When orthorhombic Mg1 Ni1 Pt1 S4 Zn1 (Pmm2) is calculated with r2SCAN+rVV10, the calculated Eg (direct) is 0.81 eV.